formula	symmetry	case	method	remark	metastable (+1/0) CTL above the VBM [eV]	metastable (+1/0) CTL below the CBM [eV]	metastable (0/−1) CTL above the VBM [eV]	metastable (0/−1) CTL below the CBM [eV]
monoclinic hafnium oxide	P21/c	fluorine-sulfur pair (F_O–S_O)	HSE06 hybrid DFT	a level of F_O–S_O may be missing	5.39	0.30	5.28	0.41